Calculated properties

Within r²SCAN shifted to the HSE06 gap, RbSr<sub>2</sub>IO<sub>6</sub> (R-3) is found to have an onset of direct absorption at 1 per μm of 5.28 eV, a theoretical onset above band gap of 0.72 eV, an onset of direct absorption at 10 per μm of 6.09 eV, a direct absorption at 589 nm of 0.00 per μm and an efficiency of an ideal solar cell 0.5 μm thick by direct absorption of 0.0 %.
Within r²SCAN shifted to the HSE06 gap, tetragonal YOF (P4/nmm) is found to have an onset of direct absorption at 1 per μm of 6.90 eV, a theoretical onset above band gap of 0.26 eV, an onset of direct absorption at 10 per μm of 7.40 eV, a direct absorption at 589 nm of 0.00 per μm and an efficiency of an ideal solar cell 0.5 μm thick by direct absorption of 0.0 %.
Pr<sub>3</sub>(BO<sub>3</sub>)<sub>2</sub>Cl<sub>3</sub> (P6<sub>3</sub>/m) was studied in r²SCAN shifted to the HSE06 gap (remark: 4f levels left out), where its onset of direct absorption at 1 per μm equals 6.55 eV, its theoretical onset above band gap equals 0.20 eV, its onset of direct absorption at 10 per μm equals 6.80 eV, its direct absorption at 589 nm equals 0.00 per μm and its efficiency of an ideal solar cell 0.5 μm thick by direct absorption equals 0.0 %.
Within r²SCAN+rVV10 shifted to the HSE06 gap, C<sub>16</sub>H<sub>24</sub>CdN<sub>8</sub>O<sub>8</sub> (P-1) is found to have an onset of direct absorption at 1 per μm of 4.07 eV, a theoretical onset above band gap of 0.11 eV, an onset of direct absorption at 10 per μm of 4.23 eV, a direct absorption at 589 nm of 0.00 per μm and an efficiency of an ideal solar cell 0.5 μm thick by direct absorption of 0.0 %.
(BBrCl<sub>2</sub>)(BCl<sub>3</sub>) (Pm) was studied in r²SCAN+rVV10 shifted to the HSE06 gap, where its onset of direct absorption at 1 per μm equals 5.76 eV, its theoretical onset above band gap equals 0.39 eV, its onset of direct absorption at 10 per μm equals 6.05 eV, its direct absorption at 589 nm equals 0.00 per μm and its efficiency of an ideal solar cell 0.5 μm thick by direct absorption equals 0.0 %.
the potassium zinc gallium bromide KZnGaBr<sub>4</sub> (P2<sub>1</sub>/m) was studied in r²SCAN+rVV10 shifted to the HSE06 gap, where its onset of direct absorption at 1 per μm equals 4.53 eV, its theoretical onset above band gap equals 0.20 eV, its onset of direct absorption at 10 per μm equals 4.71 eV, its direct absorption at 589 nm equals 0.00 per μm and its efficiency of an ideal solar cell 0.5 μm thick by direct absorption equals 0.0 %.
Within r²SCAN+U shifted to the HSE06 gap, RbMoF4 (P21/c) is found to have an onset of direct absorption at 1 per μm of 4.74 eV, a theoretical onset above band gap of 1.07 eV, an onset of direct absorption at 10 per μm of 7.54 eV, a direct absorption at 589 nm of 0.00 per μm and an efficiency of an ideal solar cell 0.5 μm thick by direct absorption of 0.0 %.
BaMnP<sub>2</sub>O<sub>7</sub> (P2<sub>1</sub>/c) was studied in r²SCAN+U shifted to the HSE06 gap, where its onset of direct absorption at 1 per μm equals 6.28 eV, its theoretical onset above band gap equals 0.83 eV, its onset of direct absorption at 10 per μm equals 7.83 eV, its direct absorption at 589 nm equals 0.00 per μm and its efficiency of an ideal solar cell 0.5 μm thick by direct absorption equals 0.0 %.
RbSnMoF6 (Imma) was studied in r²SCAN+U shifted to the HSE06 gap, where its onset of direct absorption at 1 per μm equals 3.83 eV, its theoretical onset above band gap equals 0.69 eV, its onset of direct absorption at 10 per μm equals 4.42 eV, its direct absorption at 589 nm equals 0.00 per μm and its efficiency of an ideal solar cell 0.5 μm thick by direct absorption equals 0.7 %.
Within r²SCAN+rVV10 shifted to the HSE06 gap, RbPbAsCl6 (P312) is found to have an onset of direct absorption at 1 per μm of 4.06 eV, a theoretical onset above band gap of 0.11 eV, an onset of direct absorption at 10 per μm of 4.29 eV, a direct absorption at 589 nm of 0.00 per μm and an efficiency of an ideal solar cell 0.5 μm thick by direct absorption of 0.0 %.
the strontium hafnium oxide SrHfO<sub>3</sub> (R-3c) was studied in r²SCAN shifted to the HSE06 gap, where its onset of direct absorption at 1 per μm equals 5.96 eV, its theoretical onset above band gap equals 0.19 eV, its onset of direct absorption at 10 per μm equals 6.33 eV, its direct absorption at 589 nm equals 0.00 per μm and its efficiency of an ideal solar cell 0.5 μm thick by direct absorption equals 0.0 %.
Within r²SCAN+rVV10 shifted to the HSE06 gap, the rubidium calcium aluminum sulfide RbCaAlS<sub>3</sub> (Cmcm) is found to have an onset of direct absorption at 1 per μm of 4.22 eV, a theoretical onset above band gap of 0.60 eV, an onset of direct absorption at 10 per μm of 5.13 eV, a direct absorption at 589 nm of 0.00 per μm and an efficiency of an ideal solar cell 0.5 μm thick by direct absorption of 0.2 %.
K<sub>2</sub>HfGe<sub>2</sub>O<sub>7</sub> (C2/c) was studied in r²SCAN shifted to the HSE06 gap, where its onset of direct absorption at 1 per μm equals 6.17 eV, its theoretical onset above band gap equals 0.31 eV, its onset of direct absorption at 10 per μm equals 6.81 eV, its direct absorption at 589 nm equals 0.00 per μm and its efficiency of an ideal solar cell 0.5 μm thick by direct absorption equals 0.0 %.
Within r²SCAN shifted to the HSE06 gap, Rb2H2P2O6·2H2O (P21/c) is found to have an onset of direct absorption at 1 per μm of 6.97 eV, a theoretical onset above band gap of 0.29 eV, an onset of direct absorption at 10 per μm of 7.50 eV, a direct absorption at 589 nm of 0.00 per μm and an efficiency of an ideal solar cell 0.5 μm thick by direct absorption of 0.0 %.
Within r²SCAN+rVV10 shifted to the HSE06 gap, C<sub>12</sub>H<sub>14</sub>Cl<sub>2</sub>O<sub>5</sub>S (P-1) is found to have an onset of direct absorption at 1 per μm of 3.13 eV, a theoretical onset above band gap of 0.01 eV, an onset of direct absorption at 10 per μm of 3.18 eV, a direct absorption at 589 nm of 0.00 per μm and an efficiency of an ideal solar cell 0.5 μm thick by direct absorption of 2.6 %.
Rb3CaMn2F9 (P-3m1) was studied in r²SCAN+U shifted to the HSE06 gap, where its onset of direct absorption at 1 per μm equals 6.82 eV, its theoretical onset above band gap equals 1.32 eV, its onset of direct absorption at 10 per μm equals 7.70 eV, its direct absorption at 589 nm equals 0.00 per μm and its efficiency of an ideal solar cell 0.5 μm thick by direct absorption equals 0.0 %.
Li<sub>2</sub>FeIn(P<sub>2</sub>O<sub>7</sub>)<sub>2</sub> (P1) was studied in r²SCAN+U shifted to the HSE06 gap, where its onset of direct absorption at 1 per μm equals 4.26 eV, its theoretical onset above band gap equals 0.01 eV, its onset of direct absorption at 10 per μm equals 4.33 eV, its direct absorption at 589 nm equals 0.00 per μm and its efficiency of an ideal solar cell 0.5 μm thick by direct absorption equals 0.0 %.
Within r²SCAN+rVV10 shifted to the HSE06 gap, HoTe2O5Cl (P-1) (remark: 4f levels left out) is found to have an onset of direct absorption at 1 per μm of 4.17 eV, a theoretical onset above band gap of 0.17 eV, an onset of direct absorption at 10 per μm of 4.58 eV, a direct absorption at 589 nm of 0.00 per μm and an efficiency of an ideal solar cell 0.5 μm thick by direct absorption of 0.0 %.
C<sub>17</sub>H<sub>14</sub>FNO<sub>3</sub> (P2<sub>1</sub>) was studied in r²SCAN+rVV10 shifted to the HSE06 gap, where its onset of direct absorption at 1 per μm equals 5.06 eV, its theoretical onset above band gap equals 0.00 eV, its onset of direct absorption at 10 per μm equals 5.12 eV, its direct absorption at 589 nm equals 0.00 per μm and its efficiency of an ideal solar cell 0.5 μm thick by direct absorption equals 0.0 %.
K<sub>3</sub>Rh(C<sub>2</sub>O<sub>4</sub>)<sub>2</sub>Cl<sub>2</sub>·4H<sub>2</sub>O (C2/m) was studied in r²SCAN shifted to the HSE06 gap, where its onset of direct absorption at 1 per μm equals 4.81 eV, its theoretical onset above band gap equals 0.89 eV, its onset of direct absorption at 10 per μm equals 4.87 eV, its direct absorption at 589 nm equals 0.00 per μm and its efficiency of an ideal solar cell 0.5 μm thick by direct absorption equals 0.0 %.
Within r²SCAN+rVV10 shifted to the HSE06 gap, the cesium rubidium hydride Cs<sub>2</sub>RbH<sub>3</sub> (P-3m1) is found to have an onset of direct absorption at 1 per μm of 3.36 eV, a theoretical onset above band gap of 0.02 eV, an onset of direct absorption at 10 per μm of 3.89 eV, a direct absorption at 589 nm of 0.00 per μm and an efficiency of an ideal solar cell 0.5 μm thick by direct absorption of 1.9 %.
Within r²SCAN+rVV10 shifted to the HSE06 gap, the potassium lithium plutonium bromide K<sub>2</sub>LiPuBr<sub>6</sub> (P2<sub>1</sub>/c) is found to have an onset of direct absorption at 1 per μm of 3.79 eV, a theoretical onset above band gap of 0.36 eV, an onset of direct absorption at 10 per μm of 5.89 eV, a direct absorption at 589 nm of 0.00 per μm and an efficiency of an ideal solar cell 0.5 μm thick by direct absorption of 0.3 %.
Within r²SCAN shifted to the HSE06 gap, the cesium neptunium fluoride CsNpF<sub>5</sub> (C2/c) is found to have an onset of direct absorption at 1 per μm of 5.58 eV, a theoretical onset above band gap of 1.47 eV, an onset of direct absorption at 10 per μm of 7.94 eV, a direct absorption at 589 nm of 0.00 per μm and an efficiency of an ideal solar cell 0.5 μm thick by direct absorption of 0.0 %.
Fr4O5Te (I4) was studied in r²SCAN+rVV10 shifted to the HSE06 gap, where its onset of direct absorption at 1 per μm equals 3.85 eV, its theoretical onset above band gap equals 0.75 eV, its onset of direct absorption at 10 per μm equals 4.55 eV, its direct absorption at 589 nm equals 0.00 per μm and its efficiency of an ideal solar cell 0.5 μm thick by direct absorption equals 0.3 %.